Calculated properties

Crystal	Case	Theory	Remark	Result
bare TiN(100) slab	reaction Ru(EtCp)(NC4H4) → Ru(EtCp)* + NC4H4* (Ru(EtCp)(NC4H4) = (ethylcyclopentadienyl)(pyrrolyl)ruthenium), 1.16 nm² cell, gas at 10 Pa	transition-state theory on optB88-vdW//r2SCAN+rVV10	r2SCAN+rVV10 missed its lab check on sticking probabilities; a higher saddle may lie on the way; a lower, reacted state exists; an approximate top, which may be no true saddle; with estimated vibrations	log10 of the net turnover frequency in s⁻¹ at 150 °C, neglecting competing reactions 0.6; log10 of the net turnover frequency in s⁻¹ at 250 °C, neglecting competing reactions 2.9; log10 of the net turnover frequency in s⁻¹ at 350 °C, neglecting competing reactions 3.2; log10 of the net turnover frequency in s⁻¹ at 450 °C, neglecting competing reactions 2.6
bare Cu(111)	reaction [C2H5S]* + Ru(EtCp)2 → EtCp* + [C2H5S]Ru(EtCp) (Ru(EtCp)2 = bis(ethylcyclopentadienyl)ruthenium) at a full inhibitor layer of ethanethiol (bound by EtSH → C2H5S* + ½ H2; 6.1 per nm²), 1.48 nm² cell, gas at 10 Pa	transition-state theory on rev-vdW-DF2//r2SCAN+rVV10	not checked against measurements; a higher saddle may lie on the way; a surface atom is drawn up, over an unknown barrier; an inhibitor lifts off the surface, over an unknown barrier; from a constrained structure, not a true saddle; with estimated vibrations	log10 of the net turnover frequency in s⁻¹ at 150 °C, neglecting competing reactions -42.3; log10 of the net turnover frequency in s⁻¹ at 250 °C, neglecting competing reactions -33.9; log10 of the net turnover frequency in s⁻¹ at 350 °C, neglecting competing reactions -28.4
OCH3-covered SiO2(101) in the α-cristobalite phase with an areal density of 4.9 OCH3/nm²	reaction OMe* + RuO4 → RuO4(OMe)* (bound by one of its O in the place of that OMe), 1.63 nm² cell, gas at 10 Pa	transition-state theory on optB88-vdW//r2SCAN+rVV10	r2SCAN+rVV10 missed its lab check on sticking probabilities; the product can fall back, so it assumes a further step that takes 1 s; with estimated vibrations	log10 of the net turnover frequency in s⁻¹ at 150 °C, neglecting competing reactions -21.0; log10 of the net turnover frequency in s⁻¹ at 250 °C, neglecting competing reactions -19.6; log10 of the net turnover frequency in s⁻¹ at 350 °C, neglecting competing reactions -18.6; log10 of the net turnover frequency in s⁻¹ at 450 °C, neglecting competing reactions -17.9
amorphous HfO2 film surface with an areal OH density of 6.7/nm²	reaction [C6H5N]H* + ZnEt2 → [C6H5N]ZnEt* + C2H6 (ZnEt2 = diethylzinc) at a full inhibitor layer of aniline (bound by aniline + OH* → C6H6N* + H2O; 4.2 per nm²), 1.19 nm² cell, gas at 10 Pa	transition-state theory on optB88-vdW//r2SCAN+rVV10	not checked against measurements; one patch of a glass that a learned potential made; with estimated vibrations	lg(k/s⁻¹) for the reaction starting from the adsorbed state, 250 °C -5.1
clean (110) facet of W	reaction Al(iBu)3 → Al(iBu)2* + iBu* (Al(iBu)3 = triisobutylaluminium) at a full inhibitor layer of aniline (bound by aniline → C6H6N* + ½ H2; 2.7 per nm²), less one molecule per cell,, 1.48 nm² cell, gas at 10 Pa	transition-state theory on r2SCAN+rVV10	not checked against measurements; from a constrained structure, not a true saddle; with estimated vibrations	Arrhenius Ea of the reaction from the adsorbed state at 250 °C 0.43 eV; log₁₀ of the Arrhenius prefactor for the surface reaction starting from the adsorbed state, in s⁻¹, at 250 °C 11.8; lg(k/s⁻¹) for the reaction starting from the adsorbed state, 250 °C 7.6; log10 of the backward rate constant (s⁻¹) at 250 °C 6.3; log10 of the one-way (forward) rate per site in s⁻¹ at 250 °C, with no reverse reaction 4.2
clean (0001) facet of Ru	bis(cyclopentadienyl)dimethylhafnium adsorbed on a full inhibitor layer of butanal (bound by butanal → C4H7O* + ½ H2; 3.8 per nm²), less one molecule per cell,, 1.57 nm² cell	r2SCAN+rVV10	the inhibitors move aside, over an unknown barrier	nearest-neighbor distance from the molecule's H to surface Ru 2.23 Å; precursor Hf height above the top non-hydrogen atom of the undisturbed layer 0.5 Å; adsorbate net charge from Bader analysis 0.09 e